Computed values

When CH3OH* → CH3O* + H* on Ru(10-15) with 1.2 2,4-dimethylpentadienyl ligands per nm² preadsorbed (1.69 nm² cell, dmpd: 2,4-dimethylpentadienyl) is calculated with optB88-vdW//rev-vdW-DF2 (remark: the same calculation in rev-vdW-DF2 missed its lab check on clean surfaces' barriers; any barrier to entering the layer is left out), the transition-state level on the energy profile, with the gas-phase reactant as zero is -0.51 eV.